First-principles data

Formula; Space group; Method; Result
Cs4As2S5; Cm; r²SCAN+rVV10; "effective mass of electrons along the crystallographic b axis 0.93 m0; electron effective mass m_e* at 13° to [101] 1.1 m0; electron effective mass along [10−1] 2.4 m0"
Ca1 Sb1 Zr1; P4/nmm, #129; r²SCAN+rVV10; "mean Ca Bader volume 15.0 Å3; mean Zr Bader volume 21.5 Å3; mean Sb Bader volume 42.8 Å3"
luzonite-type InGa3As4; -; r²SCAN+rVV10; ΔE(VB1–VB2) 0.00 eV
Mg5Pt4Cu; P4/mmm; r2SCAN; cell volume per atom 15.4 A^3/atom
Rb7Au4H; C2/m; r2SCAN; density of states at the Fermi level with spin-orbit coupling 0.53 per eV per atom
Hf6FeCo5; Immm; r2SCAN; "NN Hf–Co separation 2.73 Å; NN Hf–Fe separation 2.73 Å"
Mg2 Ra3 Sb4; C2/m, #12; r²SCAN+rVV10; "color coordinate L* 67; CIE 1976 a* coordinate -1; b* (CIELAB color) -5; chroma C* 5"
TiMoB2; Amm2; r2SCAN; "interband contribution to ε_2 at 0.5 eV 57; interband contribution to ε_2 at 0.75 eV 46; interband contribution to ε_2 at 1 eV 46; interband contribution to ε_2 at 1.25 eV 42; interband contribution to ε_2 at 1.5 eV 34; interband contribution to ε_2 at 2 eV 21"
Hg1 S2 Zn1; Pna2_1, #33; r2SCAN; "a-axis hole mass m_h,a 0.87 m0; hole effective mass along b 0.93 m0; effective mass of holes in the c direction 1.4 m0"
Ca1 In6 Y1; P4/mmm, #123; r2SCAN; "color coordinate L* 91; CIE 1976 a* coordinate 0.00; b* (CIELAB color) 3; chroma C* 3"
Cl6 K2 U1; P-1, #2; r²SCAN+U; "width of the fully spin-polarized energy window below the VBM 1.49 eV; conduction band edge splitting ΔE_c between spin channels 0.92 eV"
La2CoFeO6; Fm-3m; r²SCAN+U; calculated density 7.12 g cm⁻³
Y8SiBi5; I-4; r²SCAN+rVV10; "yttrium 4d density of states at the Fermi energy per eV per yttrium atom 0.70; silicon 3p density of states at the Fermi energy per eV per silicon atom 0.11; bismuth 6s density of states at the Fermi energy per eV per bismuth atom 0.005; bismuth 6p density of states at the Fermi energy per eV per bismuth atom 0.099"
Al1 Ni3 Y4; Pmm2, #25; r2SCAN; "principal EFG component V_zz at the Al site 2.41 ×10²¹ V/m²; asymmetry parameter of the electric field gradient at Al 0.26; magnitude of e²qQ/h at the Al site 8.55 MHz; highest Al NQR frequency 2.53 MHz"
F6 Fe1; C2/c, #15; r²SCAN+U+rVV10; total magnetic moment per atom 0.57 μ_B/atom
Cu1 In2 Mg1; P4mm, #99; r2SCAN; "copper 3d density of states at the Fermi energy per eV per copper atom 0.075; indium 5s density of states at the Fermi energy per eV per indium atom 0.14; indium 5p density of states at the Fermi energy per eV per indium atom 0.42"
Ra2NpAmO6; P-1; r²SCAN+U; "magnitude of the spin contribution to the neptunium magnetic moment in the presence of SOC 1.86 Bohr magnetons; magnitude of the spin contribution to the americium magnetic moment in the presence of SOC 5.00 Bohr magnetons"
Sc3Ru2Ga; P4/mmm; r2SCAN; "σ_abs/V for a small spherical nanoparticle in water at λ = 400–700 nm 14 μm²/μm³; σ_abs/V for a small spherical nanoparticle in water at λ = 700–1350 nm 7.7 μm²/μm³"
Ni2 Sn4 Sr3; C2/m, #12; r2SCAN; C46 -2.8 GPa
Au1 Ga3 Sn4 Sr2; P-4m2, #115; r2SCAN; "plasma frequency 5.02 eV; RMS Fermi velocity 9.68 ×10⁵ m/s; ρ_0λ product 20.6 ×10⁻¹⁶ Ω m²; minimum plasma energy ħω_p 1.78 eV; max. plasma freq. 6.01 eV; ρλ product along the best axis 14.8 ×10⁻¹⁶ Ω m²"
Bi2 Ca1 O6 Tc1; P2_1/c, #14; r2SCAN; "electron m* at 7° relative to the a axis 1.4 m0; m_e* at 7° from the ab-plane normal 6.0 m0; effective mass of electrons along the crystallographic b axis 8.0 m0"
La1 O3 Sb1; P2_1/m, #11; r²SCAN+rVV10; "distance to the convex hull 73 meV/atom; cohesive energy 5.74 eV per atom; calculated density 6.58 g cm⁻³; ΔH_f (incl. SOC) -2.622 eV per atom"
Ac1 In1 La1 N3; P2_1/m, #11; r2SCAN; E_f -1.00 eV per atom
RbGaH3; Imm2; r²SCAN shifted to the HSE06 gap; "refractive index n along [100] at λ = 589 nm 1.85; refractive index for 589 nm light polarised parallel to the b-axis 1.75; refractive index n in the crystallographic c direction at λ = 589 nm 1.70"